{"compound": "ordered Nb2In0.5Ga0.5B", "space_group": "P-6m2", "system": "substitutional Hg on the Ga site, sublattice concentration 1/4", "method": "OFR2", "remark": "doubtful: it includes the strain energy of another functional's geometry", "energy of substitution [eV]": 1.06}
{"compound": "L12 Pd3Sn", "space_group": "Pm-3m", "system": "Mn substituting for Pd, 1 in 24", "method": "mBEEF", "remark": "doubtful: it includes the strain energy of another functional's geometry", "energy of substitution [eV]": -0.12}